First-principles data

Calculations on Al4NP2As (Pmm2) with HSE06 yield a calculated band gap of 1.53 eV.

Calculations on cubic Pb2Rh (Fm-3m) with WC yield a calculated band gap of 0.00 eV. Experimentally, Pb2Rh (C16, I4/mcm) has a band gap of 0 eV (a metal, no gap).

Calculations on Cd4ZnS5 (I-4m2) with PET-MAD-S 1.6+D3(BJ) (machine-learned potential) yield a volume of 23.7 Å³ per atom.

Calculations on orthorhombic GaFe2AgTe4 (Fmm2) with PBEsol (remark: not the ground state) yield a lattice constant a of 8.603 Å, a lattice constant b of 8.618 Å, a lattice constant c of 11.92 Å, a density of 6.009 g/cm³ and a mean distance to the nearest neighbour of 2.586 Å.

Calculations on rhombohedral Al4Ni2PtIr (R-3m) with LDA yield a density of states within about 0.2 eV of the Fermi level of 0.394 states/eV per atom.

Calculations on tetragonal Au3Y4Sb (I4/mmm) with PBEsol yield an elastic constant C33 of 119.2 GPa, an elastic constant C44 of 8.75 GPa, a Poisson's ratio (Hill average) of 0.410, a longitudinal speed of sound in a polycrystal of 3.361 km/s, a transverse speed of sound in a polycrystal of 1.310 km/s and an elastic Debye temperature of 154.9 K.

Calculations on ZnPd2In (Fm-3m) with HSE06 yield a formation energy of -0.71 eV per atom.

Calculations on monoclinic AgCuPt6Fe2 (Cm) with rSCAN (remark: doubtful: it includes the strain energy of another functional's geometry) yield a formation energy of -0.17 eV per atom.